PET-OMat-S (machine-learned potential) run on Cr2Ca2O5 in Pbam, +1% isotropic strain within the (001) plane (remark: not the ground state) finished: strain-induced change in total energy = 1.113 meV/atom, average in-plane stress (tensile positive) = 1.431 GPa
PET-OMat-S (machine-learned potential) run on Ni5Pt4Fe2Mn in Pmm2 (remark: without LO-TO splitting) finished: highest optical phonon frequency at Γ = 262 cm⁻¹
PET-MAD-S 1.6 (machine-learned potential) run on CGeSi4 in Imm2 finished: GH = 66.91 GPa, Young's modulus E in the Hill approximation = 167.1 GPa
DFT (r2SCAN) run on Ge2BiSb3Te8, sheet, +0.75% biaxial strain in its plane finished: strain-induced change in total energy = 0.785 meV/atom, mean normal membrane stress (tension positive) = 0.809 N/m
DFT (r2SCAN) run on Nb2TaHfN4 in P2/m, pressure: 10 GPa finished: atomic volume = 10.6 Å^3/atom
SevenNet-0 (machine-learned potential) run on TiZrSiGe in Pm finished: formation energy from the elements = -0.78 eV per atom
DFT (PBEsol) run on Al3Cu in Pm-3m finished: a-axis length = 3.898 Å, density = 4.050 g cm⁻³, average nearest-neighbor distance = 2.757 Å
MACE-MPA-0+D3(BJ) (machine-learned potential) run on AlB5N6 in Amm2 finished: atomic volume = 9.4 Å^3/atom
PET-MAD-S 1.6+D3(BJ) (machine-learned potential) run on SnHfCl8 in P2 finished: atomic volume = 27.0 Å^3/atom
DFT (PBE) run on RhNiAl2 in P4/mmm, at 6 GPa finished: atomic volume = 12.5 Å^3/atom
DFT (PBEsol) run on Tl2SeBr6 in Fm-3m finished: theoretical lowest direct bandgap = 1.821 eV
MACE-MPA-0 (machine-learned potential) run on GaB2N2P in Amm2 (remark: doubtful: it includes the strain energy of another functional's geometry) finished: formation energy from the elements = -0.22 eV per atom